First-principles data

- amorphous Ga2O3, reaction Ga-O + NH3 → Ga-NH2 + H-O of one molecule with one Ga-O bond, at one 2.01 Å bond picked as typical, with the attacked Ga bonded to 6 O, and the leaving O to 3 Ga at angles of 112° and 136° to the bond, in the product: r2SCAN+rVV10 (remark: a learned potential made the glass; other bonds change too) net atomic charge on the attacked Ga (Bader) 1.92 e, q$_{Bader}$(leaving O) -1.35 e, Bader charge q of the N from the incoming molecule -1.36 e, Bader charge of the transferred hydrogen 0.67 e
- amorphous InGaZnO4, reaction Ga-O + HCl → Ga-Cl + H-O of one molecule with one Ga-O bond, at one 1.87 Å bond picked as typical, with the attacked Ga bonded to 5 O, and the leaving O to 1 Ga, 2 Zn and 1 In at angles of 103°, 106° and 131° to the bond, in the product: r2SCAN+rVV10 (remark: a learned potential made the glass; other bonds change too; the molecule falls apart with no barrier; the attacked bond doesn't fully break) net atomic charge on the attacked Ga (Bader) 1.88 e, q$_{Bader}$(leaving O) -1.31 e, Bader charge q of the Cl from the incoming molecule -0.67 e, Bader charge of the transferred hydrogen 0.63 e